According to HSE06-D3//r2SCAN+rVV10, WCl₆/fluorinated α-Al₂O₃(0001) (15.3 bridging F nm⁻²) (adsorbed without dissociation, 0.73/nm²) (remark: not checked against measurements) has an electronic adsorption energy ΔE_ads, exothermic negative of -0.56 eV.

According to r2SCAN+rVV10, tricarbonyl(2,3-dimethylbutadiene)ruthenium adsorbed on bare α-MoO3(010) (coverage 0.77 per nm², intact) (remark: not checked against measurements; the gap nearly closes, so it's sensitive to the cell and method) has an electronic adsorption energy ΔE_ads, exothermic negative of -0.65 eV.

At the optB88-vdW//rev-vdW-DF2 level, CH₃F on Mo(111) (remark: the same calculation in rev-vdW-DF2 missed its lab check) shows an adsorbate binding energy (negative = attractive) of -0.44 eV and a formation energy relative to CH₄(g), HF(g) and H₂(g) of 0.63 eV.

At the RPBE-D3//r2SCAN+rVV10 level, benzotriazole adsorbed on bare Si(100), with buckled dimers (p(2×2)) (coverage 0.85 per nm², intact) (remark: the same calculation in r2SCAN+rVV10 missed its lab check) shows an electronic adsorption energy ΔE_ads, exothermic negative of -1.47 eV.